{"compound": "Mg2MnVO6", "space_group": "P1", "method": "r2SCAN+U and HSE06", "wavenumber of the most intense infrared band [cm-1]": 534, "band strength A of the most intense IR absorption [km/mol]": 1090, "total integrated IR intensity [km/mol]": 12544, "maximum polar-mode LO frequency ω_LO [cm-1]": 823}
{"compound": "hexagonal Rb2ThF6", "space_group": "P-62m, hexagonal", "system": "CB electrons", "method": "r2SCAN+SOC", "thermopower S with 1e+18 carriers/cm³ at 300 K [μV K⁻¹]": -593, "thermopower S with 1e+19 carriers/cm³ at 300 K [μV K⁻¹]": -396, "thermopower S with 1e+20 carriers/cm³ at 300 K [μV K⁻¹]": -211, "thermopower S with 1e+21 carriers/cm³ at 300 K [μV K⁻¹]": -76}
{"compound": "orthorhombic LiZn(CO3)(OH)", "space_group": "Pmn21, orthorhombic", "system": "at 300 K", "method": "r²SCAN", "wavenumber below which modes carry 50% of the heat in a polycrystal with 100 nm grains [cm-1]": 71, "wavenumber below which modes carry 90% of the heat in a polycrystal with 100 nm grains [cm-1]": 165}
{"compound": "Rb2(N3)I", "space_group": "P4/mbm", "system": "electrons", "method": "r2SCAN+SOC", "thermopower S with 1e+18 carriers/cm³ at 600 K [μV K⁻¹]": -587, "thermopower S with 1e+19 carriers/cm³ at 600 K [μV K⁻¹]": -391, "thermopower S with 1e+20 carriers/cm³ at 600 K [μV K⁻¹]": -207, "thermopower S with 1e+21 carriers/cm³ at 600 K [μV K⁻¹]": -70}